Calculated properties

When zirconium trialuminide (ZrAl3) [I4/mmm, No. 139] (DO₂₃, (001) plane sheared in [010], with full relaxation of the other stresses) is calculated with r2SCAN (remark: not checked against measurements), the engineering shear strain γm corresponding to the stress maximum is 24.5 %.
We ran PBEsol on cadmium selenide (CdSe) [P63mc, No. 186] (wurtzite, (0001)[1-100] shear, all other stress components relaxed) (remark: not checked against measurements) and found that its engineering shear strain γm corresponding to the stress maximum is 24.5 %.